isolated slab with 6 metal-atom layers built from bulk P42/nmc HfO$_{2}$ in the (101) orientation, 3.6 × 3.6 × 5.2 Å cell setting, adsorbate-free, 2 Hf-site Al dopant(s) and 1 vacant O site(s) per 45 Å² cell, dopants at mid-thickness
functional: r2SCAN on r2SCAN+rVV10 geometries
remark: not checked against measurements; the doped film is only metastable
solution energy E$_{sol}$ with respect to α-alumina and monoclinic HfO$_{2}$: 1.099 eV per Al
magnitude of the change in the vacuum-level step ΔE$_{vac}$ due to doping: 0.10 eV

a free-standing (101) film of 6 cation layers cut from tetragonal (P42/nmc) ZrO2, indexed on a 3.6 × 3.6 × 5.2 Å cell, bare, doped with 1 Al for Zr and 1 interstitial H per 45 Å² cell, dopants in the outermost cation layer
functional: r2SCAN on r2SCAN+rVV10 geometries
remark: not checked against measurements
dopant solution energy (sources: corundum and H$_{2}$O, sink: monoclinic ZrO$_{2}$): -0.330 eV per Al
change in E$_{vac}$(dopant side) − E$_{vac}$(far side) due to doping: -0.45 eV